Simulation summary

When Mo(C$_6$H$_6$)$_2$ adsorbed on silicon (100)-(2×1) terminated with one Cl per dimer atom (molecular adsorption, coverage 0.85 nm⁻²) is calculated with r2SCAN+rVV10 (remark: the gap nearly closes, so it's sensitive to the cell and method), the closest nonbonded contact between adsorbate H and surface Cl is 2.88 Å and the largest change in molybdenum-carbon bond length on adsorption is 0.012 Å.